First-principles data

(100)-oriented C3Ca4N2Ni3 surface (space group C2/m), Ca-terminated, with N beneath; r²SCAN; work function 3.04 eV
(100)-oriented AuCu3-type NpPd3 surface, NpPd-terminated, with 2 Pd beneath; r²SCAN; work function 3.27 eV
(001)-oriented AgBa2Pd4Sb3 surface (space group P-4m2), terminated by half a plane of Ba, with Sb beneath; r²SCAN; work function 1.89 eV
(010)-oriented AlCTi3 surface (space group Cmcm), terminated by 2 Al, with 2 Ti beneath; r²SCAN; work function 4.17 eV
Nb6Ni16Si7 (space group Fm-3m), (100) surface, ending in Nb over 4 Ni; r²SCAN; work function 4.62 eV
(10-10)-oriented CaGeZn surface (space group P-6m2), terminated by half a plane of Ca, with ZnGe2 beneath; r²SCAN; work function 2.65 eV
(10-11)-oriented D88 pentatitanium trisilicide surface, terminated by half a plane of Ti, with Si beneath; r²SCAN; work function 3.55 eV; vs observed: Ti5Si3 (P63/mcm): work function 3.71 eV
MgCr6P4 (space group P-6m2), (10-10) surface, ending in half a plane of Mg over Cr; r²SCAN; work function 3.68 eV
(112)-oriented Au3Ga4SiSr2 surface (space group P-4m2), AuGa-terminated, with Sr2AuGa2Si beneath; r²SCAN; work function 3.81 eV
(110)-oriented B4MnPr surface (space group Pbam), PrB-terminated, with B beneath; r²SCAN; work function 3.03 eV
(001)-oriented NPSc3 surface (space group Cmcm), Sc-terminated, with N beneath; r²SCAN; work function 2.74 eV
La16Al13 (space group P-62m), (10-11) surface, ending in La over Al; r²SCAN; work function 3.22 eV